Crystal & Space group & Case & experiment & Method & Result \\
\hline
NbWC₂ & R3m & - & - & HSE06 & calculated energy band gap 0.00 eV \\
CdLiAgO₂ & C2/m & - & - & r2SCAN & mean bond length between the Ag site and its 8 nearest neighbours 2.686 Å \\
ordered Mg₀.₇₅Zn₀.₂₅O & Cmmm & +1% biaxial strain parallel to (001) & - & r2SCAN & a-axis length 6.018 Å; length of lattice vector b 8.515 Å; length of lattice vector c 2.969 Å; crystallographic density Dx 4.416 g cm⁻³; average nearest-neighbour interatomic distance 2.105 Å; minimum distance from O to its nearest neighbors 2.091 Å \\
TiS & P-6m2 & +2.25% shear strain between [1-100] and [0001] & - & r2SCAN+D3(BJ)-ATM & electronic DOS in a window of about ±0.2 eV centered on the Fermi energy 0.160 states/eV per atom; average vF 2.414 10⁵ m/s; ΔE vs. the undeformed cell 3.495 meV atom⁻¹; shear stress 3.400 GPa \\
HfCo₂Si₂ & I4/mmm & +2% biaxial strain parallel to (110) & - & WC & electronic DOS in a window of about ±0.2 eV centered on the Fermi energy 0.507 states/eV per atom \\
InZnAg & F4̄3m & - & - & PET-OMAD-S (machine-learned potential) & polycrystalline longitudinal sound velocity 3.055 km s⁻¹; polycrystalline transverse sound velocity 0.713 km s⁻¹; Debye temperature from elastic wave velocities 88.42 K \\
Hf2TiAg & P4/mmm & - & - & PBEsol & calculated energy band gap 0.00 eV \\
Sr₂GeSe₃ & P3̄m1 & at the lattice parameters of Sr₂SnSe₃ & - & HSE06 & calculated Eg^dir 2.244 eV \\
AgYSe₂ & C2/m & biaxially strained by +1% in the (010) plane, cell otherwise fixed & - & LDA & ΔE vs. the undeformed cell 1.742 meV atom⁻¹; mean in-plane stress σ∥ (positive = tensile) 1.079 GPa \\
B2 CoTi & Pm3̄m & +3% biaxial strain parallel to (110) & - & MEAM (force field) & cell volume per atom 13.0 Å³/atom \\
In4GaPSb4 & R3m & - & - & rMS-RPBEl & cell volume per atom 32.5 Å³/atom \\
ZnTe & P6422 & +1.2% biaxial strain in the (11-20) plane & unstrained ZnTe (F-43m): band gap 2.3 eV (bulk) & DD-r2SCANH & calculated Eg^dir 1.376 eV \\
Pb₆Se₄S & C2 & - & - & r2SCAN & E_form -0.51 eV per atom \\
ordered Al₀.₂₅In₀.₇₅N & P4̄3m & - & - & PBEsol & cell volume per atom 14.1 Å³/atom \\
MgCaSe₂ & P4/mmm & biaxially strained by -1.5% in the (100) plane, cell otherwise fixed & - & HSE06 & calculated Eg^dir 2.322 eV \\
LiAuF2 & R-3m & - & - & r2SCAN & frequency of the highest optical mode at Γ in the computed cell 497.0 1/cm \\